Calculated properties

1. O diffusion along the metastable form of the coincidence interface of Mo(110) with two sheets of graphene, lattice-matched at 16:22 surface cells with a 6.2° twist, mismatch strain of -0.1% and -2.6% taken up by graphene: RPBE+D4 (remark: the same calculation in r2SCAN missed its lab check; an idealized interface; its electronic state is unsure; its dispersion energy is unsure; the clean interface may be only metastable) E(substitutional O) − E(most stable O state there) 1.17 eV
2. bixbyite Y2O3, point defect Bi_Y, Y site, CN = 6 (O), d_avg = 2.28 Å, M = 1 μB (q = -3), 0 μB (q = -4): DD-r2SCAN (remark: one charge is never the lowest (negative U); it has rearranged away from the named sites; the same atoms are lower as another defect; the host also self-traps holes; such values missed their lab check) PL band width W(0 K) for hole capture by the -4 state 0.46 eV
3. α-quartz GeO2, Y_Ge-H_i associate, charge 0, C1 symmetry, local vibrational mode: the 4th highest of 4, mostly of atoms other than the defect's H, in a phonon gap: r²SCAN (remark: its lab check passed, but had no case like this) harmonic vibrational wavenumber 381 cm^-1, harmonic frequency with the defect's H replaced by D 372 cm^-1, ω_harm (¹⁶O→¹⁸O, one O at 0.98 Å from defect H) 367 cm^-1
4. a bilayer of HfSSe (Se-Hf-S from the bottom) on SnS2 in AbC CbA stacking, sites lettered from the bottom, anions in capitals, strained to a common lattice: rev-vdW-DF2 (remark: not checked against measurements; sensitive to the choice of valence shells) E − E(AbC AcB) 68.17 meV per unit cell, van der Waals gap (distance between facing atomic planes) 3.646 angstrom
5. amorphous In-Ga-Zn oxide (In:Ga:Zn = 1:4:1), Ga atom (neighbours O at 1.81, 1.85, 1.86 and 1.89 Å; nearest metal In at 2.94 Å; 2.14 Å from the defect) at an O vacancy (charge +2; the missing O was bonded to 2 Ga and 1 Zn; nearest metals Ga at 2.1 Å, Ga at 2.4 Å, Ga at 2.8 Å, Ga at 3.0 Å and Zn at 3.2 Å): LAK on r2SCAN geometries (remark: such values missed their lab check; a learned potential made the glass) gallium-71 quadrupolar coupling C_Q 5.3 MHz, electric-field-gradient (EFG) asymmetry η 0.16
6. amorphous In-Zn-O with In:Zn = 1:5, O atom (bonded to 3 In and 1 Zn at 2.18 to 2.24 Å), no defects, quench #3: r²SCAN (remark: such values missed their lab check; a learned potential made the glass) C_Q (e²qQ/h) of ¹⁷O -1.17 MHz, electric-field-gradient (EFG) asymmetry η 0.58
7. α-cristobalite SiO2(101) surface with 2.4 trimethylsiloxy and 2.4 OH groups per nm², loss peak (mostly the O-H stretch of OH bonded to Si) in the infrared difference spectrum (after less before, reacting groups only, field normal to the surface, 20 cm-1 line width) of the step O-H* + HfCl4 → O-HfCl3* + HCl, 1.6 nm² supercell: r2SCAN+rVV10 (remark: not checked against measurements; one of several forms of this termination; the product may have lower forms) loss of infrared intensity per cell, expressed as that of a single line of equal height 6.5 km/mol
8. I-covered Nb(110) at a coverage of 3.3 I atoms/nm², starting from the clean surface, reaction HI(g) → I(surface) + 1/2 H2(g), surface unit cell of 0.92 nm²: r2SCAN+rVV10 (remark: this method missed its lab check) mean energy of reaction for building up this coverage from zero -3.20 eV
9. Ir(111) (clean surface), ordered monolayer of the amine C8H19N (R-NH2 → RNH2*, R = octyl), 3.93 molecules/nm², 1 per cell: r2SCAN+rVV10 on rev-vdW-DF2 geometries (remark: not checked against measurements) WF of the uncoated surface 5.63 eV
10. substitutional P on the Ti site in amorphous TiB2, averaged over sites: PBEsol on r2SCAN geometries (remark: not checked against measurements; a learned potential made the glass; some hops end in hardly any well; some hops differ from the host atom's; only 2 sites gave a value; sites were chosen for an easy hop of the host's atom) relative activation energy for vacancy hopping vs Ti (barrier difference less binding) -1.27 eV
11. silicon on the hafnium site near the interface of a-HfO2 on a-InGaZn4O7, d = 2.5 Å from interface 1 into a-HfO2, local coordination 7 × O: HISS (remark: one site in one model; shallow levels aren't counted; includes a wider rearrangement of the stack) energetically favored charge state with the Fermi level at the top of the valence band of amorphous InGaZn4O7 2 e, q(EF = E_CBM), a-InGaZn4O7 0.00 e
12. I abstraction from adsorbed SiI2N(C(CH3)(NCH3))(CH3), giving SiIN(C(CH3)(NCH3))(CH3)* and I*, on Ni/Si-terminated NiSi(010) (axes b < a < c): r2SCAN+rVV10//rev-vdW-DF2 (remark: the same calculation in rev-vdW-DF2 missed its lab check) Ea from the adsorbed reactant 0.05 eV
13. *MoO2I2 → *MoOI2 + *O on Mo(321) predosed with boron to 16.2 atoms nm⁻², 1.11 nm² surface supercell: harmonic transition-state theory on RPBE//rev-vdW-DF2 (remark: it may split as it lands; the saddle has no imaginary mode on a rigid slab; the surface itself rearranges; the search may have missed a lower arrangement of the layer; may be too fast, as any rise to the separated fragments isn't counted) decadic logarithm of the forward rate coefficient in s⁻¹ at 200 °C 4.8, decadic logarithm of the forward rate coefficient in s⁻¹ at 300 °C 6.1, decadic logarithm of the forward rate coefficient in s⁻¹ at 400 °C 7.1
14. Cl2 adsorbed on fluorinated bixbyite In2O3(111), with 3.4 bridging F per nm², coverage 0.56 per nm², intact: r2SCAN+rVV10 minimum Cl-In distance between adsorbate Cl and surface In 2.81 angstrom, largest Cl-Cl bond length change upon adsorption 0.038 angstrom
15. GaN in P63mc, Ga-site Sc at a full basal ⟨a⟩ screw dislocation, Burgers vector 1/3⟨11-20⟩, line along ⟨11-20⟩, core structure: shuffle set, in the middle of a six-membered ring, one defect per 12.7 Å of line: r²SCAN (remark: this method missed its lab check in Si) segregation energy to the dislocation with EF at VBM + 0.16 eV, sign chosen so that positive means attraction 1.00 eV, segregation energy to the dislocation with EF at VBM + 2.15 eV, sign chosen so that positive means attraction 1.00 eV
16. monoclinic HfO2 in P21/c, Ca_Hf-F_i associate, net spin moment: 1 μB for charge -2, 0 μB for charge -3, metastable defect configuration for charge -2: DD-r2SCAN (remark: one charge is never the lowest (negative U); the host also self-traps holes; such values missed their lab check) Eem^vert (h⁺ capture, initial q = -3) 0.79 eV, vertical optical ionization energy, hole to the valence band, initial charge state -2 4.10 eV
17. Ga2O3 in the amorphous phase, Ga atom (bonded to 5 O; 3.80 Å from the defect) at interstitial H (charge -1; as H on metal; nearest metals Ga at 1.5 Å, Ga at 2.4 Å, Ga at 3.1 Å, Ga at 3.2 Å and Ga at 3.3 Å): r²SCAN (remark: such values missed their lab check; a learned potential made the glass; usually not the lowest form at this charge) gallium-71 quadrupolar coupling C_Q -14.8 MHz, electric-field-gradient (EFG) asymmetry η 0.43
18. hexagonal La2O3 in P-3m1, Si on La's site next to Sr on La's site, charge +1, spin 1/2, about C1 symmetry, nucleus: La with 7 O at 2.35 to 2.70 Å, 2.7 Å from the atom with the most spin: PBEsol on HSE06 geometries (remark: a lower, rearranged state exists; the isotropic part lacks core polarization) isotropic part of the ¹³⁹La hyperfine tensor -11.1 MHz, anisotropic HF constant b of ¹³⁹La (defined by A∥ = a + 2b) -1.70 MHz
19. amorphous In-Ga-Zn oxide (In:Ga:Zn = 4:2:3), In atom (neighbours O at 2.07, 2.08, 2.08, 2.23 and 2.38 Å; nearest metal In at 2.97 Å; 6.09 Å from the defect) at an O vacancy holding one H (charge 0; as H on metal; the missing O was bonded to 2 In and 1 Zn; nearest metals Zn at 1.8 Å, In at 1.8 Å, In at 3.3 Å, Ga at 3.5 Å and In at 3.5 Å): HSE06 on r2SCAN geometries (remark: not checked against measurements; a learned potential made the glass; it may ionize in a larger cell; this method's Ga and In couplings were 30 to 70% too small in two measured radicals; the isotropic part lacks core polarization; this form is never the stable one in HSE06) isotropic ¹¹⁵In HFCC 70.1 MHz, principal value of A(¹¹⁵In) with the smallest magnitude 67.5 MHz, ¹¹⁵In hyperfine interaction along the principal axis of second-strongest coupling 68.7 MHz, strongest principal hyperfine coupling to the indium-115 nucleus 74.2 MHz
20. (2×1) Si(100) with F on every dimer atom, one each, etch step (*Si)2CF2 + F(g) → (*Si)CF3 + *Si• (F• breaking the C-Si back bond, from the C side; once the site has reacted with 1 F2; C in place of the reacting Si atom), surface unit cell of 1.18 nm²: r2SCAN+rVV10 (remark: its electronic state is in doubt) product-state length of the new C-F bond 1.36 angstrom
21. amorphous HfOF2, reaction Hf* + NH3(g) → Hf(NH3)* at a top Hf atom (originally bonded to 6 F), 1.39 nm² cell: rev-vdW-DF2//r2SCAN+rVV10 (remark: not checked against measurements; a state may be metastable; one site of one small amorphous model) reaction energy of ligand uptake -1.28 eV
22. monolayer WS2 capped with amorphous HfO2, O atom (bonded to 3 Hf at 2.11 to 2.18 Å; 2.3 Å from the defect's centre; 6.3 Å into the amorphous HfO2 from the other interface) at an O vacancy (charge +2; 6.2 Å into the amorphous HfO2 from the interface) in a stack: PBEsol ΔSCF on HSE06+D3(BJ) geometries (remark: atoms' shifts narrowly missed their lab check; one small model of the interface; includes a wider rearrangement of the stack) O 1s chemical shift relative to the same atom in the absence of the defect -0.43 eV, initial-state contribution to the O 1s core-level shift relative to the same atom without the defect -0.24 eV, core-hole screening contribution to the O 1s shift with respect to the same atom in the absence of the defect -0.19 eV
23. aqueous-phase conversion of [Ti(H2O)6]³⁺ to [Ti(C6H4O2)(H2O)4]⁺ by uptake of C6H4O2²⁻ and loss of 2 H2O, ligand, in any protonation state: catecholate: PBE0-D3(BJ)/SMD//B3LYP-D4 with no outer waters (remark: the same calculation in ωB97M-V/SMD missed its lab check; the method's mean absolute error on like measurements is 10.0 log units) log10 of the stability constant at 25 °C 42.2
24. ZnInGaO4 in R3m, point defect Ag_Ga, ordered cell, neutral defect density 1e20 cm⁻³: r2SCAN + T-matrix and Boltzmann transport (remark: this method missed its lab check; the real, disordered material conducts heat much less well) average inverse phonon lifetime due to defects at 0.5 THz 0.025 ns⁻¹, average inverse phonon lifetime due to defects at 1 THz 0.43 ns⁻¹, average inverse phonon lifetime due to defects at 1.5 THz 3.4 ns⁻¹, average inverse phonon lifetime due to defects at 2 THz 46 ns⁻¹, average inverse phonon lifetime due to defects at 3 THz 61 ns⁻¹, average inverse phonon lifetime due to defects at 4 THz 62 ns⁻¹
25. one H atom on free-standing pristine monolayer 1H-MoS2, where it lands: HSE06-D3(BJ) on r2SCAN+rVV10 geometries total spin moment Ms 1 Bohr magnetons, calculated Γ-point band gap (81-atom sheet supercell) 1.48 eV
26. amorphous oxide with a metal composition of In:Ga:Zn = 2:1:3, O atom (of a hydroxyl; neighbours Zn at 2.05 Å (which has 4 O), Zn at 2.13 Å (4 O), In at 2.29 Å (6 O); H at 0.967 Å; 0.97 Å from the defect) at interstitial H (charge -1; as a hydroxyl; nearest metals Zn at 2.5 Å, Zn at 2.6 Å, In at 2.8 Å, Ga at 3.0 Å and In at 3.2 Å): r²SCAN (remark: such values missed their lab check; a learned potential made the glass; it may ionize in a larger cell; metals trap two of the electrons, and in HSE06 such forms are almost never as stable as charge +1; includes a lasting rearrangement of the glass) C_Q (e²qQ/h) of ¹⁷O -6.64 MHz, electric-field-gradient (EFG) asymmetry η 0.26
27. amorphous oxide with a metal composition of In:Ga:Zn = 1:3:2, O atom (neighbours Ga at 1.84 Å (which has 4 O), Zn at 1.90 Å (4 O), Zn at 1.91 Å (4 O); 3.25 Å from the defect) at an O vacancy (charge 0; the missing O was bonded to 2 In and 1 Ga; nearest metals In at 1.3 Å, In at 1.8 Å, Ga at 2.9 Å, Zn at 3.3 Å and Zn at 3.5 Å): LAK with a full core hole on r2SCAN geometries (remark: such values missed their lab check; a learned potential made the glass) O K-edge absorption onset shift relative to the same atom without the defect -0.31 eV, shift in the center of gravity of the O K-edge absorption relative to the same atom without the defect 0.11 eV
28. individual Ti adatom on Cu(110) at +3% (tensile) in-plane biaxial strain: GGA-PBEsol (remark: not checked against measurements; the adatom is metastable, as it's lower once it enters or rearranges the surface) surface migration energy by the hopping mechanism, easiest direction 0.103 eV, second-lowest directional hopping barrier for surface diffusion 1.476 eV, energy barrier for the exchange mechanism with a surface atom 0.062 eV
29. 4H-SiC in P63mc, Pd on Si's site, 4H polytype, charge +1, spin 1/2, on the hexagonal site of Si, about C3v symmetry, nucleus: Si with 4 C at 1.88 to 1.89 Å, 4.63 Å from the atom with the most spin, mean of 3 alike: DD-PBE0 on HSE06 geometries (remark: the isotropic part lacks core polarization) Fermi-contact hyperfine coupling a for silicon-29 -3.67 MHz, anisotropic part b of the silicon-29 hyperfine interaction (where A∥ = a + 2b) -0.72 MHz
30. AlN, O_N-Zn_Al associate, charge +1, spin 1/2, about Cs symmetry, nucleus: O with 3 Al at 1.88 to 1.91 Å and 1 Zn at 2.15 Å, part of the defect, 3.34 Å from the atom with the most spin: HSE isotropic hyperfine parameter a for ¹⁷O 2.89 MHz, anisotropic ¹⁷O hyperfine coupling constant b (A∥ = a + 2b) -0.69 MHz, nuclear quadrupole coupling constant of ¹⁷O 0.80 MHz, EFG asymmetry (Vxx − Vyy)/Vzz 0.04, Voronoi spin population of the atom 0.000 electrons, integrated p spin density inside the atomic PAW sphere 0.001 electrons
31. pristine (-111) facet of m-ZrO2, O atom (bonded to H and C, and to Zr of the surface; donating an H bond to O) of intact adsorbed EtCOOH, surface concentration Γ = 0.75 nm⁻²: r2SCAN ΔSCF on r2SCAN+rVV10 geometries (remark: not checked against measurements; at best metastable, as a reacted form is lower; a bond of the surface opens) core-level O 1s binding-energy shift (relative to O bonded to H and C in gaseous EtCOOH) -2.45 eV, initial-state part of the O 1s shift (relative to O bonded to H and C in gaseous EtCOOH) -0.19 eV, final-state (screening) part of the O 1s shift (relative to O bonded to H and C in gaseous EtCOOH) -2.26 eV
32. RuTi in Pm-3m, point defect Zr_Ti: PBEsol on r2SCAN geometries (remark: not checked against measurements) Zr impurity formation energy, referenced to bulk Zr and bulk Ti 0.60 eV